Calculated properties

ordered Al0.5Ga0.5P0.5As0.5(010) [Pmc21, #26], 13.6 Å thick layer by HSE06@PBE → ionisation energy 5.55 eV
GaTe, 2D form, biaxial strain ε∥ = +2.4% by LDA → ionisation energy 5.30 eV
VHfO4(100) [Cmmm, #65], 6.5 Å thick layer by LDA → ionisation energy 6.16 eV
wurtzite InP [P63mc], (11-20) surface, 4.2 Å film by HSE06@PBE → ionisation energy 6.02 eV; vs experiment: InP (F-43m): ionisation energy 5.7 eV (photoemission threshold)
InSbSeTe2 [R3m, #160], 2D form, thickness 1 layer by r²SCAN (remark: doubtful) → ionisation energy 4.94 eV
Ga2Te5(100) [I4/m, #87], 11.8 Å thick layer by r²SCAN → ionisation energy 5.64 eV
h-MgO [P63/mmc], (11-20) surface, 7.0 Å film by PBEsol → ionisation energy 5.35 eV; vs experiment: MgO (Fm-3m): ionisation energy 6.7 eV (MIES)
ordered GeSb2Se1.5Te2.5 [Cm, #8], 2D form, thickness 1 layer by HSE06@PBE (remark: doubtful) → ionisation energy 5.95 eV
ordered Ga0.75Al0.25P0.5As0.5(11-20) [R3m, #160], 9.8 Å thick layer by PBEsol → ionisation energy 5.22 eV
InScYN3(110) [I4mm, #107], 7.0 Å thick layer by LDA → ionisation energy 4.07 eV
SnGe2N4(010) [P21/m, #11], 4.8 Å thick layer by r²SCAN → ionisation energy 6.08 eV
SnPbSTe(100) [Pmmn, #59], 8.7 Å thick layer by PBE → ionisation energy 4.15 eV